Calculated properties

[DFT-r2SCAN] K2SrTa2O7 [I4/mmm], neutral O vacancy (site 1 of 3), 24-atom cell: mean outward NN displacement Δr around the defect = 0.086 Å, maximum host-atom displacement = 0.086 Å